| formula | symmetry | theory | formation enthalpy [eV atom⁻¹] |
|---|---|---|---|
| La3AsPSe | C2/c | r2SCAN+SOC | -2.04 |
| monoclinic Ti₃MoAl₄ | No. 12 | r2SCAN+SOC | -0.41 |